Task: estimate the r2SCAN+rVV10 result for In$_5$Bi$_6$ (Immm).
Answer: CIELAB lightness 89, colour parameter a* 1, CIE 1976 b* coordinate -1 and CIE 1976 a,b chroma 1